Q: What does DFT (r2SCAN) give for LiSbS2 (R-3, No. 148)?
A: The vibrational frequency with the highest IR intensity is 193 cm⁻¹, the highest infrared intensity among the vibrational modes is 931 km/mol, the total intensity of the IR-active modes is 2279 km/mol and the ωLO,max is 369 cm⁻¹.

Task: estimate the DFT (r2SCAN) result for Sc2AsSe (P6_3/mmc, No. 194).
Answer: phonon energy at 50% accumulation of the 77 K electrical resistivity 19 meV

Q: What does DFT-PBEsol give for PuGe3 (Pm-3m, No. 221)?
A: The resistivity ρa at T = 300 K is 65 μΩ·cm, the ρ (I ∥ b) at 300 K is 59 μΩ·cm and the resistivity ρc at T = 300 K is 59 μΩ·cm.

Q: What does HSE06+SOC give for electrons in MgAu2F8 (P21/c)?
A: The peak relaxation-time-normalized power factor at 300 K is 22 ×10¹⁰ W/(m K² s), the peak relaxation-time-normalized power factor at 600 K is 34 ×10¹⁰ W/(m K² s) and the peak relaxation-time-normalized power factor at 900 K is 38 ×10¹⁰ W/(m K² s).

Task: estimate the DFT (r2SCAN) result for IrSF (P3m1, No. 156).
Answer: no 3.294 and refractive index for light polarized along the c axis 2.036

Q: What does DFT (r2SCAN) give for Ba2ZnRhO6 (Fm-3m) (at 600 K)?
A: The κL is 2.2 W/m·K, the phonon thermal conductivity of the isotopically pure crystal is 2.2 W/m·K, the phonon thermal conductivity for a grain size of 100 nm is 1.9 W/m·K, the phonon thermal diffusivity is 0.72 mm²/s, the constant-volume volumetric heat capacity ρc_v is 3.01 MJ/(m³ K) and the anharmonic phonon linewidth as a percentage of phonon frequency (weighted by heat capacity) is 6.9.

Task: estimate the DFT (r2SCAN) result for SrCa2V2O8 (R-3, No. 148).
Answer: distance between the nearest vanadium and oxygen atoms 1.68 angstrom, distance between the nearest calcium and oxygen atoms 2.37 angstrom and distance between the nearest strontium and oxygen atoms 2.60 angstrom

Q: What does HSE06+SOC give for electrons in LaBiF6 (Amm2)?
A: The thermopower at 600 K for a doping level of 1e+18 cm⁻³ is -677 μV/K, the thermopower at 600 K for a doping level of 1e+19 cm⁻³ is -479 μV/K, the thermopower at 600 K for a doping level of 1e+20 cm⁻³ is -283 μV/K and the thermopower at 600 K for a doping level of 1e+21 cm⁻³ is -114 μV/K.

Q: What does DFT (r2SCAN) give for Zr4C2SbSe (P-6m2, No. 187)?
A: The superconducting pairing gap is 0.31 meV, the superconducting gap spread is 83 %, the superconducting London penetration depth is 66 nm, the superconducting coherence length is 210 nm, the phonon-enhanced Sommerfeld coefficient is 12 mJ/(K² mol of formula units) and the spin-summed density of states at the Fermi energy is 0.40 per eV per atom.

Q: What does r2SCAN+SOC give for electrons in ScB3O6 (C2)?
A: The peak relaxation-time-normalized power factor at 300 K is 8.5 ×10¹⁰ W/(m K² s), the peak relaxation-time-normalized power factor at 600 K is 15 ×10¹⁰ W/(m K² s) and the peak relaxation-time-normalized power factor at 900 K is 19 ×10¹⁰ W/(m K² s).

Task: estimate the DFT (r2SCAN) result for La2O2(O2) (C2/m).
Answer: single-axis rms displacement u_rms (La, 0 K) 0.032 angstrom and single-axis rms displacement u_rms (O, 0 K) 0.061 angstrom

Task: estimate the DFT (r2SCAN) result for BaGa12O19 (P6_3mc, No. 186) (calculated at 300 K).
Answer: κL 3.6 W/m·K, phonon thermal conductivity of the isotopically pure crystal 3.6 W/m·K, phonon thermal conductivity for a grain size of 100 nm 2.8 W/m·K, phonon thermal diffusivity 1.2 mm²/s, constant-volume volumetric heat capacity ρc_v 2.96 MJ/(m³ K) and anharmonic phonon linewidth as a percentage of phonon frequency (weighted by heat capacity) 2.2

Task: estimate the HSE06+SOC result for electrons in LiGaMo2O8 (P-1) (remark: The electrons are so heavy that they may hop rather than move in bands, which the calculation assumes).
Answer: thermopower at 600 K for a doping level of 1e+18 cm⁻³ -783 μV/K, thermopower at 600 K for a doping level of 1e+19 cm⁻³ -584 μV/K, thermopower at 600 K for a doping level of 1e+20 cm⁻³ -386 μV/K and thermopower at 600 K for a doping level of 1e+21 cm⁻³ -183 μV/K

Q: What does DFT (r2SCAN) give for In3GaO6 (Cmc21) (remark: signs depend on the cell's orientation)?
A: The SHG coefficient d33 is -2.07 pm/V, the SHG coefficient d31 is 1.40 pm/V and the SHG coefficient d32 is 1.11 pm/V.

Task: estimate the HSE06+SOC result for holes in YSe2 (P2_1/c, No. 14).
Answer: peak relaxation-time-normalized power factor at 300 K 36 ×10¹⁰ W/(m K² s), peak relaxation-time-normalized power factor at 600 K 68 ×10¹⁰ W/(m K² s) and peak relaxation-time-normalized power factor at 900 K 95 ×10¹⁰ W/(m K² s)

Q: What does r2SCAN+SOC give for holes in Ca3Al2As4 (C2/c, No. 15)?
A: The thermopower at 600 K for a doping level of 1e+18 cm⁻³ is 471 μV/K, the thermopower at 600 K for a doping level of 1e+19 cm⁻³ is 278 μV/K, the thermopower at 600 K for a doping level of 1e+20 cm⁻³ is 116 μV/K and the thermopower at 600 K for a doping level of 1e+21 cm⁻³ is 37 μV/K.